DFT results

Calculations on conduction-band electrons in BaAg2SiTe3S (No. 8) with HSE06+SOC yield a Seebeck coefficient at 900 K and a carrier concentration of 1e+18 cm⁻³ of -573 uV/K, a Seebeck coefficient at 900 K and a carrier concentration of 1e+19 cm⁻³ of -377 uV/K, a Seebeck coefficient at 900 K and a carrier concentration of 1e+20 cm⁻³ of -200 uV/K and a Seebeck coefficient at 900 K and a carrier concentration of 1e+21 cm⁻³ of -75 uV/K.
Calculations on free holes in Ba3Zn6Si4TeO20 (No. 12) with HSE06+SOC yield a Seebeck coefficient at 900 K and a carrier concentration of 1e+18 cm⁻³ of 751 uV/K, a Seebeck coefficient at 900 K and a carrier concentration of 1e+19 cm⁻³ of 553 uV/K, a Seebeck coefficient at 900 K and a carrier concentration of 1e+20 cm⁻³ of 354 uV/K and a Seebeck coefficient at 900 K and a carrier concentration of 1e+21 cm⁻³ of 156 uV/K.
With r2SCAN+SOC, we obtain for conduction-band electrons in Rb2Si4O9 (No. 176) a Seebeck coefficient at 900 K and a carrier concentration of 1e+18 cm⁻³ of -531 uV/K, a Seebeck coefficient at 900 K and a carrier concentration of 1e+19 cm⁻³ of -334 uV/K and a Seebeck coefficient at 900 K and a carrier concentration of 1e+20 cm⁻³ of -154 uV/K.
With r2SCAN+SOC, we obtain for free holes in Ag3AsSe4 (No. 121) (remark: The undoped crystal's own electrons and holes change the coefficient by 10 μV/K or more up to 10¹⁹ per cm³ at 300 K, up to 10²⁰ at 600 K and up to 10²⁰ at 900 K, and the second set's often at heavier doping and lower temperature too. Those values, of which some even have their sign reversed, hang on the gap, and on giving electrons and holes the same relaxation time. r2SCAN usually makes a gap too narrow. HSE06 gives these bands a gap of 0.56 eV) a Seebeck coefficient at 900 K and a carrier concentration of 1e+18 cm⁻³ of -43 uV/K, a Seebeck coefficient at 900 K and a carrier concentration of 1e+19 cm⁻³ of -17 uV/K, a Seebeck coefficient at 900 K and a carrier concentration of 1e+20 cm⁻³ of 197 uV/K and a Seebeck coefficient at 900 K and a carrier concentration of 1e+21 cm⁻³ of 185 uV/K.
With r2SCAN+SOC, we obtain for free holes in Ag2GaAlTe4 (No. 82) a Seebeck coefficient at 900 K and a carrier concentration of 1e+18 cm⁻³ of 617 uV/K, a Seebeck coefficient at 900 K and a carrier concentration of 1e+19 cm⁻³ of 427 uV/K, a Seebeck coefficient at 900 K and a carrier concentration of 1e+20 cm⁻³ of 244 uV/K and a Seebeck coefficient at 900 K and a carrier concentration of 1e+21 cm⁻³ of 101 uV/K.
Calculations on electrons in AgAuTe (C2/m) with HSE06+SOC yield a Seebeck coefficient at 900 K and a carrier concentration of 1e+18 cm⁻³ of 16 uV/K, a Seebeck coefficient at 900 K and a carrier concentration of 1e+19 cm⁻³ of 15 uV/K, a Seebeck coefficient at 900 K and a carrier concentration of 1e+20 cm⁻³ of 12 uV/K and a Seebeck coefficient at 900 K and a carrier concentration of 1e+21 cm⁻³ of -23 uV/K.
With r2SCAN+SOC, we obtain for free holes in BaNb2V2O11 (No. 166) a Seebeck coefficient at 900 K and a carrier concentration of 1e+18 cm⁻³ of 806 uV/K, a Seebeck coefficient at 900 K and a carrier concentration of 1e+19 cm⁻³ of 608 uV/K, a Seebeck coefficient at 900 K and a carrier concentration of 1e+20 cm⁻³ of 411 uV/K and a Seebeck coefficient at 900 K and a carrier concentration of 1e+21 cm⁻³ of 224 uV/K.
With r2SCAN+SOC, we obtain for holes in KMgCl3 (P4/mbm) a Seebeck coefficient at 900 K and a carrier concentration of 1e+18 cm⁻³ of 802 uV/K, a Seebeck coefficient at 900 K and a carrier concentration of 1e+19 cm⁻³ of 604 uV/K, a Seebeck coefficient at 900 K and a carrier concentration of 1e+20 cm⁻³ of 406 uV/K and a Seebeck coefficient at 900 K and a carrier concentration of 1e+21 cm⁻³ of 213 uV/K.